Simulation summary

At the PBEsol on rescaled r2SCAN geometries level, migration of the sulfur interstitial in iridium monosilicide (space group Pnma, #62) (S kicks out Si and takes its lattice site en route) (remark: not checked against measurements) shows a migration energy for three-dimensional diffusion excluding zero-point energy of 1.68 eV and an Em for 3D diffusion (incl. r2SCAN ZPE) of 1.64 eV.
At the HSE level, the complex formed by oxygen at the nitrogen position and cadmium at the gallium position (ON–CdGa) in wurtzite gallium nitride (space group P6_3mc, #186) (most stable geometry for each charge state) (remark: not checked against measurements) shows an Ω_rel at q = 0 of 8.0 Å^3, a biaxial strain coefficient of the formation energy, (001) plane, tensile strain positive, charge state q = 0 of -157 meV/%, a strain derivative of the defect formation energy for uniaxial stress along [100] (tensile strain positive), charge state 0, minimum over defect orientations of -54 meV/% and a highest slope of formation energy vs. tensile strain among defect orientations, uniaxial stress along [100], charge 0 of -52 meV/%.